Simulation summary

5H-BaVO3; r2SCAN; total magnetic moment per atom: 0.0 μB per atom
NiIr2F9 (P321); r2SCAN (remark: the magnetic order is undecided); total magnetic moment per atom: 0.2 μB per atom
GeSi2As3 (C2/m); r2SCAN+D4; total magnetic moment per atom: 0.0 μB per atom
AgZn2Al2 intermetallic (R-3m); r2SCAN; total magnetic moment per atom: 0.0 μB per atom
LaHf4N6 (lanthanum hafnium nitride) (Cmcm); r2SCAN; total magnetic moment per atom: 0.0 μB per atom
Zr4N3 (C2/m); PBEsol; total magnetic moment per atom: 0.0 μB per atom
RbAuBi2 intermetallic (P2/m); r2SCAN+rVV10; total magnetic moment per atom: 0.0 μB per atom
Zr5CN4 (R-3m); r2SCAN; total magnetic moment per atom: 0.0 μB per atom